| Formula | Symmetry | Case | Functional | Formation energy per atom [eV/atom] |
|---|---|---|---|---|
| Y2SiS | I41/amd, no. 141 | - | r2SCAN+rVV10 | -1.64 |
| zinc-blende GeSi | F-43m | - | DFT (r2SCAN) | 0.01 |
| YMnGe | Pnma, no. 62 | - | DFT (r2SCAN) | -0.70 |
| Li2InO2F | Pmmn | no spin | DFT (r2SCAN) | -2.33 |
| Sr4Zn3GaH4 | Pmm2, no. 25 | - | DFT (r2SCAN) | -0.40 |
| Bi2Zr2O7 | Fd-3m | - | hybrid DFT (HSE06) | -2.39 |
| Tc2FeAl3 | Pmmm, no. 47 | - | revTPSS | -0.24 |
| CuV4O11 | Cm, no. 8 | - | hybrid DFT (HSE06) | -2.11 |